DFT results

B2 RbCl, -2.4% equibiaxial strain in (110) | HSE06@PBE | computed smallest direct gap 6.603 eV [measured: unstrained RbCl (NaCl type, Fm-3m): band gap = 8.2 eV]
Ta$_2$S$_5$ [P2/m, monoclinic] | PBE | ΔH$_f$ -0.62 eV/atom